First-principles data

Formula	Symmetry	System	Theory	Remark	Result
Si2Cl6 adsorbed on Ni/Si-terminated NiSi(111) precovered with 1.9 Me-amd per nm²	-	1.54 nm² cell, Me-amd: N,N'-dimethylacetamidinate	RPBE//rev-vdW-DF2	the same calculation in rev-vdW-DF2 missed its lab check on clean surfaces; the search may have missed a lower arrangement of the layer; the clean surface's cell may differ in width	weakening of adsorption relative to the clean surface (positive if weaker) 0.22 eV
CH3OH* → CH2OH* + H* on Ir(211) precovered with 9.1 CO/nm²	-	slab cell with a surface area of 1.09 nm²	rev-vdW-DF2	-	C-H bond length in the transition state (breaking bond) 1.51 angstrom; abs(ν_imag) at the TS, rigid slab 837 cm^-1; net charge on the adsorbate at the saddle point (Bader partitioning) 0.13 e; ZPE difference between transition state and initial state -0.15 eV
HfO2	Pca21	F on O's site next to Ti on Hf's site, charge -1, spin 1, on the O site with 3 Hf at a mean 2.10 Å, about C1 symmetry, nucleus: O with 3 Hf at 2.10 to 2.16 Å and 1 Ti at 2.19 Å, 2.19 Å from the atom with the most spin	HSE06	the electron may be partly the host's own	¹⁷O A_iso 1.14 MHz; uniaxial hyperfine constant b of the oxygen-17 nucleus (A∥ = a + 2b) -1.12 MHz; net spin within the atom's Voronoi cell 0.037 electrons; p-orbital spin population in the atom's PAW sphere 0.005 electrons
free-standing rutile (P42/mnm) TiO2(101) slab with 6 cation layers	-	2×1 supercell of 50 Å², on each face 1 O sites each replaced by 2 Cl	LDA on r2SCAN+rVV10 geometries	not checked against measurements; these methods wrongly put other TiO2 phases below rutile	ΔEf with respect to the bulk rutile (P42/mnm) phase and free HCl and H2O at 0 K 221.2 meV per cation
monoclinic ordered Ga0.125Al0.875N	Cm, monoclinic	K-for-Al substitution (KAl), atomically ordered alloy, substitution at the 2a Wyckoff site, 4 neighbouring N atoms, average site–N distance 1.90 Å, atoms exchanged with the pure elements	HSE06	not checked against measurements	ΔEf(q = +2) with the Fermi energy at the VBM 8.34 eV; ΔEf(q = +1) with the Fermi energy at the VBM 8.83 eV
gaseous Cr(PF3)3	-	name: tris(trifluorophosphine)chromium	G0W0@ωB97X-D3(BJ)//ωB97X-D3(BJ)	not checked against measurements; a ground state's spin is unsure	binding energy of occupied level 7 counted down from the HOMO, degenerate levels counted once 12.7 eV; binding energy of occupied level 8 counted down from the HOMO, degenerate levels counted once 12.7 eV; binding energy of occupied level 9 counted down from the HOMO, degenerate levels counted once 13.7 eV; binding energy of occupied level 10 counted down from the HOMO, degenerate levels counted once 14.1 eV; binding energy of occupied level 11 counted down from the HOMO, degenerate levels counted once 15.5 eV; binding energy of occupied level 12 counted down from the HOMO, degenerate levels counted once 15.9 eV
α-Al2O3	R-3c, rhombohedral	Zn-for-Al substitution adjacent to a Si-for-Al substitution (ZnAl–SiAl), energetically preferred configuration in each charge state	HSE06	the pair may not be bound; not checked against measurements	ΔEf (q = -2, EF = E_VBM) at a hydrostatic volume change ΔV/V0 = -1.5% 361 meV; ΔEf (q = -2, EF = E_VBM) at a hydrostatic volume change ΔV/V0 = +1.5% -362 meV; change in defect formation energy at -2% biaxial strain in the (001) plane for charge state -2, with the Fermi level at the VBM 738 meV; change in defect formation energy at +2% biaxial strain in the (001) plane for charge state -2, with the Fermi level at the VBM -1225 meV; ΔE_form (-1% strain, uniaxial stress ∥ [100], q = -2, EF at VBM, most stable orientation) 112 meV; ΔE_form (+1% strain, uniaxial stress ∥ [100], q = -2, EF at VBM, most stable orientation) -239 meV
Si dangling bond (backed by three C) with added OH near the interface of Al2O3 on 4H-SiC(0001)	-	d = 0.9 Å into 4H-SiC, interface 1: Al2O3/Si-face 4H-SiC(0001)	r²SCAN	one site in one model; the site was built around H, so may be tight; a lower structure may be missing; the passivant also bonds to other atoms; its depth differs with its charge; not checked against measurements	passivation reaction energy (negative if exothermic) exchanging atoms with O2 molecules and H2 molecules (Fermi level at mid-gap of 4H-SiC) -4.64 eV; passivation ΔE (exothermic negative) for reaction with H2O giving off 1/2 H2, Fermi level at gap center of 4H-SiC -2.15 eV
clean InP(110)	-	surface In atom (bonded to 3 P, and to O of the adsorbate; 0.4 Å below the adsorbate-free surface's top heavy atom) beside reacted H2O2 (split into O (on P) and H2O (on In)), 0.68 nm⁻² coverage	r2SCAN on r2SCAN+rVV10 geometries	other products may be lower	ground-state QTAIM charge of In 1.05 e; q_Bader(In) with the core hole (hole charge included) 1.22 e
wurtzite AlN	P63mc	Pd on Al's site, charge -2, spin 1/2, about Cs symmetry, nucleus: Al with 4 N at 1.89 Å, 5.04 Å from the atom with the most spin	HSE06	the isotropic part lacks core polarization	²⁷Al principal hyperfine constant Aii (smallest in magnitude) 9.18 MHz; ²⁷Al principal hyperfine constant Aii (middle in magnitude) 9.19 MHz; largest-magnitude principal component of A(²⁷Al) 12.2 MHz
reaction SiF* → F* + Si* on Si-terminated tetragonal WSi2(112) precovered with 12.1 O per nm²	-	slab cell with a surface area of 1.24 nm²	harmonic transition-state theory on optB88-vdW//rev-vdW-DF2	the same calculation in rev-vdW-DF2 missed its lab check on clean surfaces' barriers; the surface itself rearranges; the layer rearranges into a higher form than its reference, and a lower one may exist; an adsorbed state may be short-lived; may include a further rebuilding of the surface	log10 of the forward rate constant in s⁻¹ at 200 °C 7.6; log10 of the forward rate constant in s⁻¹ at 300 °C 8.4; log10 of the forward rate constant in s⁻¹ at 400 °C 9.1
amorphous oxide of In and Zn in the atomic ratio 1:5	-	O atom (bonded to 2 In and 2 Zn; 3.83 Å from the defect) at interstitial H (charge +1; as a hydroxyl; nearest metals Zn at 2.2 Å, Zn at 2.4 Å, Zn at 2.4 Å, Zn at 2.7 Å and In at 2.7 Å)	HSE06 on r2SCAN geometries	such values missed their lab check; a learned potential made the glass; includes a lasting rearrangement of the glass	¹⁷O C_Q -3.01 MHz
amorphous In-Ga-Zn oxide (In:Ga:Zn = 2:3:1)	-	O atom (bonded to 2 In and 2 Ga; 2.79 Å from the defect) at an O vacancy (charge 0; the missing O was bonded to 1 In and 2 Ga; nearest metals In at 1.6 Å, Ga at 1.8 Å, Ga at 2.1 Å, In at 2.9 Å and In at 3.6 Å)	r²SCAN	not checked against measurements; a learned potential made the glass; with the core hole its sign may differ	initial-state ΔBE(O 1s) vs. the O mean in the defect-free film 0.33 eV; defect-induced initial-state shift in the O 1s binding energy of the same atom 0.25 eV
transition state for the gas-phase ligand-exchange reaction HfI4 + SiH2Cl2 → HfHI3 + SiHCl2I	-	on the S = 0 spin surface	ωB97X-D3(BJ)	-	bond-breaking Hf···I distance 2.86 angstrom; Mayer bond order of the breaking Hf–I bond 0.63; bond-breaking Si···H distance 1.58 angstrom; Mayer bond order of the breaking Si–H bond 0.58; r_Hf–H (forming bond) 2.00 angstrom; Mayer bond order between the bond-forming Hf and H atoms 0.31
bare Co(0001)	-	band of the Co-S stretch of S bonded to C and three Co (mixed with the motion of the slab's own bonds; the lower in wavenumber of 2 such; one mode per cell) at the reacting site after the step EtSH → SEt* + H* (EtSH dissociates at a bond to H), 0.8 nm² cell	rev-vdW-DF2	the product may have lower forms	avg. bond length (stretching bonds) 2.164 angstrom
bare β-Si3N4(10-10)	-	Cl atom (in Cl2Zr; bonded to Zr, and to Si of the surface) of reacted ZrCl4 (split into Cl2Zr (on N and Si) and 2 × Cl (on Si)), coverage 0.76 per nm²	r2SCAN ΔSCF on r2SCAN+rVV10 geometries	its lab check passed, but had no case like this; other products may be lower	EB(Cl 2p3/2) (adsorbate-free surface E_vac = 0, calibrated to one experimental line) 206.54 eV